First-principles data

At the DFT-PBEsol level, Ca2MgSi2O7 (space group P-421m) shows an absorption edge at α = 10 μm⁻¹ of 5.789 eV, a spectral reflectance at 589 nm of 7.750 %, an index of refraction n for 589 nm light of 1.772, a 589 nm extinction coefficient of 0.000, an index of refraction n for 193 nm light of 2.201 and a 193 nm extinction coefficient of 0.222. Experiment gives it a refractive index of 1.633 (akermanite, single crystal, at 589 nm, single listed index).

At the DFT-r2SCAN level, tetragonal UCoGa₅ (space group No. 123) (uniaxially strained by +1% along [001]) shows a theoretical VBM–CBM gap of 0.00 eV. In experiments on unstrained UCoGa5 (P4/mmm), the band gap is 0 eV (a metal, no gap).

According to MACE-MPA-0 (machine-learned potential), cubic CrCo₂Sn (space group No. 225) has a lowest zone-center optical phonon frequency (negative if imaginary) of 183.2 cm-1.

At the DFT-r2SCAN level, trigonal Ag₂CdSTe (space group No. 156) shows an E_form of -0.24 eV atom⁻¹.

According to DFT-r2SCAN, monoclinic HgMoO₄ (space group No. 15) has an E_form of -1.60 eV atom⁻¹.

According to SOGGA, orthorhombic KLa₂MnO₅ (space group No. 71) (parallel spin configuration) has a theoretical VBM–CBM gap of 0.00 eV.

According to DFT-r2SCAN, orthorhombic ZrTi₅Ga₂O₂ (space group No. 38) has an E_form of -1.46 eV atom⁻¹.

At the DFT-PBEsol level, trigonal BaCr₂GaO₈ (space group No. 147) (without spin polarization) shows an average volume per atom of 13.9 Å³/atom.

According to DFT-r2SCAN, tetragonal NbRh (space group No. 123) has an E_form of -0.46 eV atom⁻¹.

At the DFT-HSE06 level, OsS2I12 (space group C2/m) (remark: doubtful: the result may have an error that comes from the set-up or the analysis) shows a max. atomic spin moment m_s of 1.433 μ_B.

According to DFT-HSE06, hexagonal SrHOBr (space group No. 186) (at the lattice parameters of SrHOCl) has a theoretical minimum direct band gap of 6.158 eV and a directionally averaged hole effective mass (harmonic mean) of 1.364 m_0.

At the DFT-r2SCAN level, cubic Ba₂ZnSeO₆ (space group No. 225) (uniaxially strained by +1.2% along [001]) shows a mass density of 6.718 g/cm³, an average distance from each atom to its closest neighbor of 2.063 Å, a smallest first-neighbour distance of oxygen of 1.834 Å, a longest O–X distance (X = first-shell neighbor) of 1.843 Å and an average strain perpendicular to the loading direction of -0.471 %.

At the DFT-PBEsol level, monoclinic V₂ZrTiSi₄ (space group No. 6) shows an E_form of -0.63 eV atom⁻¹.

According to DFT-PBEsol, monoclinic Cu₂HgSiSSe₃ (space group No. 8) has a lowest zone-center optical phonon frequency (negative if imaginary) of 34.05 cm-1.

At the DFT-HSE06 level, γ-MoC (space group No. 187) shows an average volume per atom of 10.1 Å³/atom.

At the PET-OMat-S (machine-learned potential) level, monoclinic In₂Ga₂ZnCuO₈ (space group No. 6) (uniaxially strained by +2% along [010]) shows an average volume per atom of 12.2 Å³/atom.

According to vdW-DF2, tetragonal MnRu₂PtNi₄ (space group No. 123) has a theoretical VBM–CBM gap of 0.00 eV.

At the DFT-r2SCAN level, orthorhombic LiMoPO (space group No. 51) (+1.2% equibiaxial strain in (100)) shows a longest P–X distance (X = first-shell neighbor) of 2.625 Å and an ε_⊥ (normal to the (100) plane) of -0.536 %.

At the DFT-r2SCAN level, monoclinic La₈Sb₃As₂S₃ (space group No. 12) (uniaxially strained by -0.5% along [001]) shows an average volume per atom of 30.3 Å³/atom.

At the PET-OMat-S (machine-learned potential) level, tetragonal Ru₂CuAl₂Ga (space group No. 139) shows an average volume per atom of 13.6 Å³/atom.

At the r2SCAN+rVV10 level, triclinic C₆H₉N₅Pd (space group No. 2) shows a theoretical minimum direct band gap of 3.418 eV.

According to DFT-r2SCAN, cubic CdHgSe₂ (space group No. 227) has a mass density of 8.361 g/cm³, an average distance from each atom to its closest neighbor of 2.849 Å and an a-axis lattice constant of 11.44 Å.

At the r2SCAN+D3(BJ) level, rhombohedral Ga₂SeS (space group No. 160) shows an average volume per atom of 22.9 Å³/atom.

At the DFT-HSE06 level, monoclinic Ca₅MgTe₅S (space group No. 8) (-1.5% equibiaxial strain in (100)) shows an a-axis lattice constant of 7.706 Å, a unit-cell edge length b of 12.94 Å, a lattice constant c of 7.519 Å, a mass density of 4.211 g/cm³, an average distance from each atom to its closest neighbor of 2.933 Å and a smallest first-neighbour distance of calcium of 2.923 Å.

At the DFT-PBEsol level, trigonal Zn₄STe₃ (space group No. 156) shows a directionally averaged hole effective mass (harmonic mean) of 0.217 m_0.

According to DFT-PBEsol, rhombohedral Ba₂IrAu (space group No. 160) (-1.2% equibiaxial strain in (0001)) has an average band velocity magnitude at E_F of 2.414 10⁵ m/s, an E_strain of 3.887 meV per atom and an avg. in-plane stress (+ = tension) of -1.302 GPa.

According to SevenNet-l3i5 (machine-learned potential), orthorhombic Mn₂ReAl₅ (space group No. 38) has an average volume per atom of 14.2 Å³/atom.

According to DFT-r2SCAN, monoclinic AgCuZn₄ (space group No. 12) has a mean distance d_avg of the 12 nearest atoms from the Ag site of 2.752 Å.

At the BEEF-vdW level, monoclinic Ag₂CO₃ (uniaxially strained by -0.75% along [100]) shows a CBM effective mass of 0.70 m_0.

At the SevenNet-0 (machine-learned potential) level, NaSbS2 (space group P4/mmm) shows an E − E(C2/m) of 96.19 meV per atom.

At the AK13 level, tetragonal BaSrCa₂Bi₂O (space group No. 107) shows a theoretical VBM–CBM gap of 1.52 eV.

According to DFT-r2SCAN, In3Ga4P3Sb4 (space group R3m) (+1.5% uniaxial strain along [0001]) has an a-axis lattice constant of 4.248 Å, a lattice constant c of 74.85 Å, a mass density of 5.126 g/cm³, an average distance from each atom to its closest neighbor of 2.571 Å, a smallest first-neighbour distance of phosphorus of 2.383 Å and a longest P–X distance (X = first-shell neighbor) of 2.595 Å.